{"compound": "Hf2SnS2Se4", "space_group": "P3m1", "system": "-1.5% biaxial strain in the (0001) plane", "method": "r2SCAN+D3(BJ)", "lowest optical-branch frequency at the BZ center (negative for an imaginary mode) [cm-1]": 17.58}
{"compound": "TaWVC3", "space_group": "R3", "method": "GGA-PBEsol", "lowest optical-branch frequency at the BZ center (negative for an imaginary mode) [cm-1]": 192.2, "phonon contribution to the basal-plane electrical resistivity at 300 K [μΩ cm]": 39.08, "ρc (phonon-limited, 300 K) [μΩ cm]": 50.45, "electron-phonon mass enhancement parameter λ": 0.873, "electron MFP at 300 K [nm]": 2.101}
{"compound": "CaZn3S2Se2", "space_group": "R3m", "method": "r²SCAN", "lowest optical-branch frequency at the BZ center (negative for an imaginary mode) [cm-1]": 13.91, "mean clamped-ion dielectric constant": 5.366, "zero-frequency electronic refractive index (directional average)": 2.316}
{"compound": "PbSi5C6", "space_group": "P-4m2", "method": "GFN1-xTB (tight binding)", "lowest optical-branch frequency at the BZ center (negative for an imaginary mode) [cm-1]": 96.82}
{"compound": "MgHgO2", "space_group": "R-3m", "method": "WC", "lowest optical-branch frequency at the BZ center (negative for an imaginary mode) [cm-1]": 121.8}
{"compound": "ZrO2", "space_group": "Pca21", "method": "r²SCAN", "lowest optical-branch frequency at the BZ center (negative for an imaginary mode) [cm-1]": 121.2, "average lattice thermal conductivity at 300 K [W/m-K]": 8.847, "mean κ_lat of the monoisotopic crystal at T = 300 K [W/m-K]": 8.923, "experiment": "ZrO2 (phase not stated): thermal conductivity 2 W/(m K) (ceramic, stabilised)"}
{"compound": "NiCoO2", "space_group": "R-3m", "method": "HSE", "remark": "doubtful: a missing or small moment may come from starting with too little spin, or none", "lowest optical-branch frequency at the BZ center (negative for an imaginary mode) [cm-1]": 203.1}
{"compound": "Zr8Ni3Ge", "space_group": "P422", "method": "r²SCAN", "lowest optical-branch frequency at the BZ center (negative for an imaginary mode) [cm-1]": 68.90}